DFT results

## tetragonal LiAlO2 (P41212), neutral missing Li atom, relative to the pure elements, supercell of 32 atoms
DFT-r2SCAN results
formation energy: 5.71 eV

## GaN, (110)-oriented slab, ~11 Å thick, outermost Ga replaced by B
DFT-PBE results
calculated band gap: 1.32 eV

## GeSi4C (Imm2), (010) surface, 3.6 Å film
DFT-PBE results
work function: 4.75 eV

## hexagonal BaNa9 (P-6m2), (11-20) surface, 5.8 Å thick film
PET-OMat-S (machine-learned potential) results
surface energy: 0.19 J/m2

## trigonal ReSSe (P-3m1), 2D sheet, 1 monolayer
DFT-PBEsol results
remark: doubtful: it includes the strain energy of another functional's geometry
formation energy: -0.23 eV/atom

## zircon-type ZrSiO4
DFT-r2SCAN results
calculated smallest direct gap: 5.460 eV

## ZrMo2N3 (Cmc21), (010) surface, 7.5 Å film
MACE-MPA-0 (machine-learned potential) results
surface energy: 1.52 J/m2

## tetragonal Sc2InN3 (I4/mmm), (110) surface, 6.7 Å thick film
DFT (LDA) results
surface energy: 1.27 J/m2